formula	system	method	remark	mean length of the stretching bonds [Å]
(0001) face of beta-Si3N4 carrying 6.0 NH2 sites and 6.0 NH sites per nm²	band of the symmetric Mo-Cl stretch of Cl bonded to Mo (one mode per cell) at the reacting site after the step N-H* + MoCl5 → N-MoCl4* + HCl, 1.5 nm² cell	rev-vdW-DF2	the product may have lower forms	2.355